When Ag3Rh3Co6Al4 (space group Cm) is calculated with vdW-DF2, the electronic density of states near the Fermi level (within about 0.4 eV) is 0.875 states/eV per atom, the spin polarization near the Fermi level is -56.11 % and the maximum local spin moment is 1.669 μB.
When monoclinic FeBSi (space group C2/m, monoclinic) is calculated with r2SCAN, the magnetic moment is 0.23 μ_B/atom.